Computed values

1. GaAs (110) (F-43m)/AgInO2 (01-12) (R-3m) interface: r²SCAN+rVV10 with HSE06 band edges Ev(GaAs) - Ev(AgInO2) 1.60 eV, Ec(GaAs) - Ec(AgInO2) 1.29 eV
2. WSi2 (001) (I4/mmm) with a PrMg (110) (Pm-3m) overlayer, coincidence cell 4: r²SCAN+rVV10 ideal work of separation (W_sep) 3.24 J m⁻², minimum atom–atom distance between film and substrate 2.66 Å, contact potential -1.20 eV
3. Ti4O5 (001) (I4/m)/Sr4P2O (001) (I4/mmm) stack: r²SCAN+rVV10 with HSE06 band edges (remark: this method failed a lab check: a barrier's change between two metals on one substrate) electron injection barrier 0.423 eV, hole injection barrier 1.48 eV
4. CaTe (100) (Fm-3m) with a ScAlN2 (010) (Pmc21) [wurtzite (10-10)] overlayer: r²SCAN+rVV10 ideal work of separation (W_sep) 0.892 J m⁻², minimum atom–atom distance between film and substrate 2.43 Å, interfacial dipole energy -1.23 eV
5. Cmc21 BaMgF4(010) on P63/mmc MoSe2(0001): r²SCAN+rVV10 ideal work of separation (W_sep) 0.304 J m⁻², minimum atom–atom distance between film and substrate 3.08 Å, interfacial dipole energy 0.170 eV
6. ZrN (100) (Fm-3m) with a Nb (100) (Im-3m) overlayer: r²SCAN+rVV10 ideal work of separation (W_sep) 4.57 J m⁻², minimum atom–atom distance between film and substrate 2.19 Å, contact potential 1.63 eV
7. DyAl3 (space group Pm-3m): r2SCAN (remark: 4f moments left out) net magnetization 0.00 μB per atom
8. TiH2 (112) (I4/mmm)/Ba2PCl (10-14) (R-3m) stack, coincidence cell 2: r²SCAN+rVV10 with HSE06 band edges (remark: this method failed a lab check: a barrier's change between two metals on one substrate) electron injection barrier 0.164 eV, hole injection barrier 1.65 eV